At the HSE06 hybrid DFT level, a (010) slab of In2GaAs2Sb in Cm (d_slab = 8.6 Å) shows a calculated lowest direct band-gap energy E_dir of 1.557 eV.
At the SevenNet-0+D3(BJ) (machine-learned potential) level, BiSbSe2Te in R-3m shows a lowest optical phonon frequency at Γ (imaginary shown as negative) of 17.21 cm⁻¹.
At the DFT-LDA level, a (010) slab of B5N2P3 in Imm2 (d_slab = 14.8 Å) shows a work function of 5.40 eV.
At the DFT (PBE) level, Va_Sc^× in rock-salt ScN in Fm-3m (32-atom supercell) shows an average displacement of first-nearest-neighbor atoms away from the defect site of 0.127 Å and a largest displacement of a host atom of 0.127 Å.
At the SevenNet-0 (machine-learned potential) level, a (110) slab of zircon (ZrSiO4) (d_slab = 7.1 Å) shows an E_surf of 1.13 J m⁻².
According to DFT (PBE), a (001) slab of NaMgAs in P4/nmm (d_slab = 14.4 Å) has a mean nearest-neighbour distance of 2.849 Å, a slab thickness between the outermost nuclei of 12.18 Å and a minimum distance between any two atoms of 2.705 Å.
At the DFT (PBEsol) level, Se substituting for Br in Ru2PS2Br in P21 (1 in 4) (remark: doubtful) shows a density of states N(E) averaged over approximately E_F ± 0.4 eV of 0.278 states/eV per atom.
At the DFT (PBEsol) level, the (001) surface of Ni in Fm-3m (5.2 Å film) shows a net magnetic moment μ of 0.74 μ_B/atom.
At the DFT (PBE) level, Ga6PNAs3Sb in Cm shows a density of states N(E) averaged over approximately E_F ± 0.4 eV of 0.088 states/eV per atom and a mixing energy relative to Ga6P2As3Sb and Ga6N2As3Sb in the Cm structure of -6.303 meV per atom.
According to DFT (PBEsol), a sheet of Sb2SeTe2 (under +0.75% of biaxial strain in its plane) (remark: doubtful) has a conduction band minimum below the vacuum level of 4.79 eV.
At the DFT (PBE) level, ScGaMgO4 in R3m shows a cell volume per atom of 11.6 Å³/atom.
According to DFT (PBE), S_F (site 3 of 3) in InBF4 in Pnma (1 out of 16) (remark: doubtful) has a M_tot per cell of 0.500 Bohr magnetons and a largest atomic spin magnetic moment of 0.129 Bohr magnetons.
According to r2SCAN+D3(BJ), a nanosheet of CdI2-type H2ZnO2 (3-layer stack) has an ionization energy of 3.97 eV.
At the r2SCAN meta-GGA level, Va_Al^× (site 1 of 3) in ordered Ta0.5Nb0.5Al3 in Cmmm (32-atom supercell) shows a density of states N(E) averaged over approximately E_F ± 0.4 eV of 0.283 states/eV per atom.
According to r2SCAN meta-GGA, a (100) slab of In in I4/mmm (d_slab = 13.4 Å) has a work function of 4.05 eV. When In (I4/mmm) is measured, the work function is 4.09 eV (polycrystal, photoelectric effect).
At the PBE+D3(BJ) level, SnPtS4 in P2/m shows a unit-cell edge length a of 5.283 Å, a b lattice parameter of 3.630 Å, a lattice parameter c of 6.252 Å, a theoretical density of 6.122 g/cm^3, a mean nearest-neighbour distance of 2.430 Å and a lattice parameter β (conventional cell) of 90.77 degrees.
According to DFT (PBEsol), Va_Ti^× in SrTiO3 in R3m (35-atom supercell) has an average displacement of first-nearest-neighbor atoms away from the defect site of 0.112 Å and a largest displacement of a host atom of 0.200 Å.
According to r2SCAN+rVV10, Bi_Ta (next to 3 S and 3 Se) in TaWS2Se2 in P3m1 (1 out of 6) (remark: doubtful: it includes the strain energy of another functional's geometry) has a substitutional energy of 4.90 eV.
According to PBEsol+D3(BJ), Ga_Ge in a sheet of GeS2 (25% Ga substitution) has a calculated largest energy gap near the Fermi level of 1.424 eV and a calculated E_LUMO − E_HOMO of 0.000 eV.
At the DFT (PBE) level, a neutral K vacancy in KNaMg2As2 in P4mm (24-atom cell, from the pure elements) (remark: doubtful: it includes the strain energy of another functional's geometry) shows a defect formation enthalpy ΔH_f of 1.81 eV.
At the rev-vdW-DF2 level, the (110) surface of rock-salt LaSe in Fm-3m (8.5 Å film) shows a density of states N(E) averaged over approximately E_F ± 0.2 eV of 0.790 states/eV per atom.
According to SevenNet-l3i5 (machine-learned potential), a (010) slab of Fe3CoPdNi in Cm (d_slab = 7.2 Å) has an E_surf of 2.30 J m⁻².
At the r2SCANh level, a (100) slab of MnCoF4 in Cmmm (d_slab = 10.1 Å) (remark: not the ground state) shows a largest atomic spin magnetic moment of 4.262 Bohr magnetons.
At the SevenNet-l3i5 (machine-learned potential) level, the (0001) surface of β-Ge3N4 in P63/m (6.2 Å film) shows an E_surf of 1.92 J m⁻².